Computed values

Cd2Zn3STe4 (R3m) was studied in Stillinger-Weber (force field), where its elastic constant C44 equals 21.13 GPa and its Poisson's ratio (Hill average) equals 0.321.
Within r²SCAN+D3(BJ)-ATM+SOC, Zr2W2C3 (Imm2, #44) is found to have an energy of formation of -0.41 eV/atom.
Ga3Al2N4P (R3m) (+1% biaxial strain in the (10-10) plane) was studied in r²SCAN+D3(BJ), where its volume equals 12.5 Å³/atom.
Within GFN1-xTB (tight binding), B2NP (P-4m2, #115) is found to have a mean electron mass of 0.98 m_e.
ordered AlP0.2Sb0.8 (I-4, #82) (-1.2% (001) biaxial strain) was studied in HSE06, where its calculated smallest direct gap equals 2.025 eV.
Ti3W5 (Im-3m) was studied in PBEsol, where its phonon-limited resistivity at 300 K equals 15.9 μΩ cm.
Within r²SCAN, HfMnAu4 (C2/m, #12) is found to have a lowest optical phonon at the zone centre (negative if imaginary) of 65.47 cm⁻¹.
ordered Bi2Se0.5Te2.5 (C2/m, #12) was studied in SevenNet-0+D3(BJ) (machine-learned potential), where its volume equals 32.6 Å³/atom.
Ti2Co2Al (Immm, #71) was studied in PBEsol (remark: without LO-TO splitting), where its top optical phonon equals 402 cm-1.
Within SevenNet-l3i5+D3(BJ) (machine-learned potential), ordered Mg0.75Cd0.25O (P3m1, #156) is found to have a volume of 13.1 Å³/atom.
TeSe2 (C2/m) (-1% uniaxial strain along [001]) was studied in r²SCAN+D3(BJ), where its lowest optical phonon at the zone centre (negative if imaginary) equals -80.44 cm⁻¹.
RhCu (Pm-3m, #221) was studied in HSE06, where its density of states within about 0.2 eV of the Fermi level equals 0.460 states/eV per atom, its spin polarisation near the Fermi level equals -68.01 %, its shear modulus (Hill average) equals 67.31 GPa, its Young's modulus (Hill average) equals 181.0 GPa, its elastic constant C11 equals 219.3 GPa and its elastic constant C12 equals 181.4 GPa.
Within HSE06, Ba4PbO5 (I4, #79) is found to have a volume of 20.6 Å³/atom.
CuInSSe (I212121) (-2.25% uniaxial strain along [001]) was studied in r²SCAN+SOC, where its volume equals 22.7 Å³/atom.
Within SG4, ordered Ga0.4Al0.6As (R3m, #160) is found to have a lowest optical phonon at the zone centre (negative if imaginary) of 46.38 cm⁻¹.
Within WC, RbK2LaBr6 (R3) (+1% biaxial strain in the (0001) plane) is found to have a volume of 40.3 Å³/atom.